crystal, symmetry, functional, result
LiSb(BO3)2, P21/c, r2SCAN, magnitude of the Sb quadrupole coupling constant 33.0 MHz; highest NQR transition frequency for Sb 8.79 MHz; B-site V_zz 2.87 ×10²¹ V/m²; boron electric field gradient (EFG) asymmetry parameter 0.06; magnitude of the B quadrupole coupling constant 2.82 MHz; highest NQR transition frequency for B 1.41 MHz
Ag4Bi3InS8, R-3m, r2SCAN, N(E_F) with SOC 0.04 per eV per atom
C9H7NO4Zn, C2/c, r2SCAN+rVV10, calculated minimum vertical gap between the valence and conduction bands 3.71 eV
CsKFe2Cl8, C2/m, r2SCAN+U+rVV10, mean combined spin moment of each Fe atom and the polarization it induces 5 Bohr magnetons
La3PdSi3, Imm2, r2SCAN, ρλ figure of merit along the worst transport axis 157 ×10⁻¹⁶ Ω m²; spin polarisation of the current 5 %
Rh5Pt6Cu, Immm, r2SCAN, ρλ figure of merit along the worst transport axis 9.36 ×10⁻¹⁶ Ω m²; spin polarisation of the current 8 %
Sr2SmCu2GaO7, Ima2, r2SCAN+U, cell volume per atom 13.2 Å^3/atom
Cs2FeCr(CN)6, Fm-3m, r2SCAN, formation energy -0.27 eV atom⁻¹